Formula, Case, Method, Remark, Result
Si dangling bond with two Si and one O back bonds near the interface of Si(001) with a HfO2/SiO2 stack, "0.5 Å into the Si from interface 4, the lower (001) face of Si against SiO2, total charge 0, reaction: Si-H + H2O → Si-OH + H2", DFT-r2SCAN, "one path at one site in one model; more than one step, with one saddle converged; not checked against measurements", energy of the transition state relative to the neutral passivated site alone and H2O in the gas 1.05 eV
N_2O≡Si dangling bond near the Si(001)/Si4O5N2 interface, "4.1 Å into the amorphous Si4O5N2 from interface 1, total charge 0, reaction: Si-Cl + H2O → Si-OH + HCl", HISS, one path at one site in one model; an end point may not be fully relaxed; not checked against measurements, energy of the transition state relative to the neutral passivated site alone and H2O in the gas 0.73 eV; energy of the final state relative to the neutral passivated site alone and H2O in the gas -0.11 eV